Computed values

Q: What does DFT-PBEsol give for NbRhV4 (F-43m, no. 216)?
A: The lowest optical phonon frequency at Γ (imaginary shown as negative) is 117.4 cm⁻¹.

Q: What does EAM (force field) give for Al2Ni5Pd (I4/mmm, no. 139)?
A: The lowest optical phonon frequency at Γ (imaginary shown as negative) is 61.62 cm⁻¹.

Task: estimate the rVV10 result for C28H22O2S4 (P21/c) (at 1.5 GPa).
Answer: lowest optical phonon frequency at Γ (imaginary shown as negative) 16.06 cm⁻¹

Task: estimate the MACE-MPA-0 (machine-learned potential) result for ordered YAs0.25Sb0.75 (Cmmm, no. 65).
Answer: lowest optical phonon frequency at Γ (imaginary shown as negative) 64.50 cm⁻¹

Q: What does DFT-PBEsol give for AgAlSc4Se8 (P-42m, no. 111)?
A: The lowest optical phonon frequency at Γ (imaginary shown as negative) is 13.63 cm⁻¹.

Q: What does DFT-PBEsol give for NbPd5Si (P4/mmm, no. 123)?
A: The lowest optical phonon frequency at Γ (imaginary shown as negative) is 104.2 cm⁻¹.

Task: estimate the PET-OMat-S (machine-learned potential) result for AgBSe2 (I-42d).
Answer: lowest optical phonon frequency at Γ (imaginary shown as negative) 13.39 cm⁻¹

Task: estimate the BEEF-vdW result for TiNi2Ga (P4/mmm).
Answer: lowest optical phonon frequency at Γ (imaginary shown as negative) 140.2 cm⁻¹